{"formula": "Sr2EuBiO6", "sg": "R-3, no. 148", "xc": "r2SCAN meta-GGA", "average volume per atom [Å³/atom]": 15.3}
{"formula": "Y6CP2Se3", "sg": "C2/m, no. 12", "xc": "r2SCAN meta-GGA", "color coordinate L*": 57, "CIE a*": -5, "b* value": -5, "CIELAB chroma": 7}
{"formula": "Zn3In2O6", "sg": "P2_1/m, no. 11", "xc": "r2SCAN meta-GGA", "ΔE(VB1–VB2) [eV]": 0.00}
{"formula": "Ca2AuZn", "sg": "P21/m", "xc": "r2SCAN meta-GGA", "average Bader volume of Ca [Å3]": 15.9, "average Bader volume of Au [Å3]": 39.7, "average Bader volume of Zn [Å3]": 31.2}
{"formula": "(N2H6)(C2O2N8)", "sg": "P-1", "xc": "r²SCAN+rVV10", "stiffness matrix element C24 [GPa]": 4.3, "stiffness matrix element C25 [GPa]": -1.1, "stiffness matrix element C26 [GPa]": -8.1, "stiffness matrix element C34 [GPa]": -3.0, "stiffness matrix element C35 [GPa]": 9.9, "stiffness matrix element C36 [GPa]": -6.1}
{"formula": "AgNbF6", "sg": "R-3, no. 148", "xc": "r2SCAN meta-GGA", "bulk modulus divided by modulus of rigidity": 2.11, "longitudinal wave speed cL [km/s]": 2.12, "shear wave velocity [km/s]": 1.14, "average elastic wave velocity vm [km/s]": 1.28, "ΘD [K]": 151, "κ_min [W/m·K]": 0.39}
{"formula": "Li2AgIn", "sg": "F-43m, no. 216", "xc": "r2SCAN meta-GGA", "Bader partial charge averaged over Li sites [e]": 0.85, "Bader partial charge averaged over Ag sites [e]": -1.10, "Bader partial charge averaged over In sites [e]": -0.61}
{"formula": "Sr2Ti2O5", "sg": "Cc, no. 9", "xc": "r²SCAN+U", "depth of the other spin channel's band edge below the valence band maximum [eV]": 2.96, "energy of the other spin channel's band edge above the conduction band minimum [eV]": 0.18}
{"formula": "Au8Zn3", "sg": "C2/m, no. 12", "xc": "r2SCAN meta-GGA", "Au 5d electron count per atom (filled states)": 9.8, "gold 5d band centre (filled states only, Fermi level at zero) [eV]": -4.67, "Zn 3d electron count per atom (filled states)": 10, "zinc 3d band centre (filled states only, Fermi level at zero) [eV]": -7.74}
{"formula": "Na2ZrSe2S", "sg": "C2/m, no. 12", "xc": "r2SCAN meta-GGA", "effective mass of holes in the a direction [m₀]": 0.40, "effective mass of holes in the b direction [m₀]": 1.9, "out-of-plane hole effective mass (⊥ ab) [m₀]": 2.0}
{"formula": "V4Mo3Mn", "sg": "P4/mmm, no. 123", "xc": "r2SCAN meta-GGA", "resistivity–mean free path product along the worst axis [×10⁻¹⁶ Ω m²]": 29.1}
{"formula": "CaPaNi2P2", "sg": "P-3m1", "xc": "r2SCAN meta-GGA", "interband part of Im ε(ω) at a photon energy of 0.5 eV": 26, "interband part of Im ε(ω) at a photon energy of 0.75 eV": 17, "interband part of Im ε(ω) at a photon energy of 1 eV": 16, "interband part of Im ε(ω) at a photon energy of 1.25 eV": 14, "interband part of Im ε(ω) at a photon energy of 1.5 eV": 17, "interband part of Im ε(ω) at a photon energy of 2 eV": 20}